Simulation summary

| formula | symmetry | method | result |
|---|---|---|---|
| orthorhombic NaH₂PO₄ | Fdd2, No. 43 | the Bethe-Salpeter equation (on r²SCAN's bands) | Eb^BSE (lowest singlet exciton) 1.271 eV; splitting between the lowest singlet and the lowest bright exciton 0.000 meV; total oscillator strength of the lowest bright exciton 0.32 per nm³; oscillator strength f of the lowest-energy bright exciton, maximized over light polarization 1.0 per nm³; singlet–triplet energy gap ΔEST 239.5 meV |
| monoclinic AlPO₄ | C2, No. 5 | the Bethe-Salpeter equation (on r²SCAN's bands) | Eb^BSE (lowest singlet exciton) 1.874 eV; energy of the first non-dark singlet exciton relative to the lowest singlet 607 meV; singlet–triplet energy gap ΔEST 121.8 meV |
| RbLi4F5 | I41/amd | the Bethe-Salpeter equation (on r²SCAN's bands) | Eb^BSE (lowest singlet exciton) 1.774 eV; splitting between the lowest singlet and the lowest bright exciton 0.000 meV; energy of the first non-dark singlet exciton relative to the lowest singlet 0.000 meV; total oscillator strength of the lowest bright exciton 4.23 per nm³; oscillator strength f of the lowest-energy bright exciton, maximized over light polarization 12.7 per nm³; singlet–triplet energy gap ΔEST 309.6 meV |
| monoclinic BaAl₂Se₂S₂ | C2, No. 5 | the Bethe-Salpeter equation (on r²SCAN's bands) | Eb^BSE (lowest singlet exciton) 0.360 eV; splitting between the lowest singlet and the lowest bright exciton 0.000 meV; energy of the first non-dark singlet exciton relative to the lowest singlet 0.000 meV; total oscillator strength of the lowest bright exciton 0.19 per nm³; oscillator strength f of the lowest-energy bright exciton, maximized over light polarization 0.6 per nm³ |
| cubic Cs₂LiYF₆ | Fm3̄m, No. 225 | the Bethe-Salpeter equation (on r²SCAN's bands) | Eb^BSE (lowest singlet exciton) 2.599 eV; splitting between the lowest singlet and the lowest bright exciton 187 meV; energy of the first non-dark singlet exciton relative to the lowest singlet 187 meV; total oscillator strength of the lowest bright exciton 0.90 per nm³; oscillator strength f of the lowest-energy bright exciton, maximized over light polarization 0.9 per nm³; singlet–triplet energy gap ΔEST 303.5 meV |
| rhombohedral LiPF₆ | R3̄, No. 148 | the Bethe-Salpeter equation (on r²SCAN's bands) | Eb^BSE (lowest singlet exciton) 3.053 eV; splitting between the lowest singlet and the lowest bright exciton 904 meV; total oscillator strength of the lowest bright exciton 0.25 per nm³; oscillator strength f of the lowest-energy bright exciton, maximized over light polarization 0.4 per nm³; singlet–triplet energy gap ΔEST 515.2 meV |